First-principles data

| formula | symmetry | functional | result |
|---|---|---|---|
| Zr2CN | P4/mmm | r²SCAN | resistivity at 300 K 14 μΩ cm |
| Heusler Co2NbGa | - | r²SCAN | vibrational free energy (50 K) 36 meV/atom; vibrational free energy (100 K) 34 meV/atom; vibrational free energy (200 K) 20 meV/atom; vibrational free energy (298 K) -5 meV/atom; vibrational free energy (600 K) -123 meV/atom; vibrational free energy (1000 K) -339 meV/atom |